aluminum replacing one host atom in the outermost plane of the platinum (111) surface | rev-vdW-DF2 (remark: this method missed its lab check on pure metals) | substitution energy (Al taken from solid Al, Pt returned to solid Pt): -2.55 eV | segregation energy (from the like site 4.6 Å deep, negative if this site is favored): 0.30 eV
amorphous SiO2 with 4.1 OH/nm², reaction O-H* + MoF6 → O-MoF5* + HF at a full inhibitor layer of trimethoxy(propyl)silane (bound by Si(nPr)(OMe)3 + H* → SiC5H13O2* + CH4O; 2.8 per nm²), 1.45 nm² cell | r2SCAN+rVV10 (remark: one patch of a glass that a learned potential made; the slab has a lower form) | Bader charge of the reacting O atom at the transition state: -1.41 e | Bader charge of the reacting H atom at the transition state: 0.70 e | Bader charge of the reacting Mo atom at the transition state: 3.14 e | Bader charge of the reacting F atom at the transition state: -0.70 e
hydrogen-covered Si(001)-(2×1) surface, apart from the reaction site, with one arsenic atom directly underneath that site, reaction Cl* + H* → HCl(g) (recombinative desorption) at the two atoms of one dimer (Si-Cl and Si-H), 2.36 nm² cell | rev-vdW-DF2//r2SCAN+rVV10 (remark: r2SCAN+rVV10 missed its lab check on barriers) | activation barrier: 1.96 eV | reverse barrier (from the adsorbed products): 0.11 eV
clean W(110) vs. a-Si3N4 bearing 4.3 NH2/nm² and 4.3 NH/nm², initial uptake of HfCl4 after the inhibitor benzaldehyde (100 Pa; a full layer wherever it stays), precursor at 10 Pa | transition-state theory on r2SCAN+rVV10 (no better than guessing on published processes) (remark: this method missed its lab check on sticking probabilities; first steps on ideal surfaces, not a film's selectivity; one patch of a glass that a learned potential made; the slab has a lower form; this approach missed its lab check on selectivity; uptake on Si3N4 may be too high; uptake on W(110) is rough) | log10 of the uptake rate on W(110) over that on Si3N4 (150 °C): 0.0
amorphous In-Zn oxide (In:Zn = 1:3), O atom (bonded to 1 In and 2 Zn; to 2 In and 2 Zn without the defect; 1.74 Å from the defect) at an O vacancy (charge +2; the missing O was bonded to 1 In and 3 Zn; nearest metals Zn at 1.7 Å, In at 2.0 Å, Zn at 2.6 Å, Zn at 3.1 Å and Zn at 3.2 Å) | r²SCAN (remark: such values missed their lab check; a learned potential made the glass) | quadrupole coupling C_Q of ¹⁷O: 4.80 MHz | field-gradient asymmetry η: 0.52
vacuum-separated HfO2 (001) slab containing 4 cation planes and constructed from the non-centrosymmetric orthorhombic structure (space group Pca2_1), polar axis c, bare, faces named by its polarization as cut | LDA on r2SCAN+rVV10 geometries (remark: not checked against measurements; the film left that phase as it relaxed, and what it became depends on the search) | excess energy per surface area (mean of both faces, relative to the crystal): 2.015 J/m² | energy relative to the bulk monoclinic (P21/c) phase: 872.5 meV per cation | vacuum level at the polarization's positive face minus that at its negative face: 0.00 eV
surface reaction HfNCl2(ads) + H(ads) → HfNCl(ads) + HCl(ads) on Hf/N-terminated HfN(100) | harmonic transition-state theory on rev-vdW-DF2 (remark: this method missed its lab check on barriers; the program warned about an electronic state; freeing the products takes more than this barrier; a much lower path may exist; only an estimate, as no saddle converged; a reactant or product has no intact minimum) | log10 of the forward rate constant in s⁻¹ (200 °C, per site at unit coverages): -19.2 | log10 of the forward rate constant in s⁻¹ (300 °C, per site at unit coverages): -13.4 | log10 of the forward rate constant in s⁻¹ (400 °C, per site at unit coverages): -9.4
CaCd2 [P63/mmc], r2SCAN structure | HSE06 + Boltzmann transport with a constant mean free path (remark: not checked against measurements) | transverse orbital magnetoresistance Δρ/ρ (averaged over three axes, with field times mean free path at 100 T nm): 4.5 % | transverse orbital magnetoresistance Δρ/ρ (averaged over three axes, with field times mean free path at 1000 T nm): 84 % | longitudinal orbital magnetoresistance Δρ/ρ (averaged over three axes, with field times mean free path at 100 T nm): 1.8 % | longitudinal orbital magnetoresistance Δρ/ρ (averaged over three axes, with field times mean free path at 1000 T nm): 23 %
gas-phase dissociation Si(SiMe3)F3⁺ → Si(SiMe3)F2⁺ + F | ωB97M-V//ωB97X-D3(BJ) (remark: not checked against measurements) | dissociation energy at 0 K: 3.97 eV
interstitial Sr impurity in hydrogenated silicon carbonitride dielectric (amorphous SiCN:H, [H] = 39 at.%), charge +2, Fermi level at mid-gap, mean over cells' lowest sites | PBEsol on r2SCAN geometries (remark: not checked against measurements; the glass is a bond-switching model; the glass settled further in some cells) | solution energy (against bulk Sr): -0.08 eV | solution energy (against a free Sr atom): -1.89 eV
gas-phase reaction GeHMe3 → GeHMe2 + Me | a collision-limit estimate on CCSD(T)//PBE0-D3(BJ) (remark: not checked against measurements) | log10 of an upper bound on the high-pressure rate constant in s⁻¹ (200 °C): -18.2 | log10 of an upper bound on the high-pressure rate constant in s⁻¹ (300 °C): -11.8 | log10 of an upper bound on the high-pressure rate constant in s⁻¹ (400 °C): -7.2
bare copper(111), reaction C3H7Cl2Si* + H2O → C3H8Cl2Si + OH* at a full inhibitor layer of trichloro(propyl)silane (bound by Si(nPr)Cl3 → SiC3H7Cl2* + Cl*; 2.0 per nm²), 1.48 nm² cell, gas at 10 Pa | transition-state theory on rev-vdW-DF2//r2SCAN+rVV10 (remark: r2SCAN+rVV10 missed its lab check on layers' densities and losses; includes a rearrangement of the surface) | Arrhenius activation energy of the reaction from the adsorbed state (250 °C): 1.07 eV | log10 of the rate constant of the reaction from the adsorbed state in s⁻¹ (250 °C): 2.4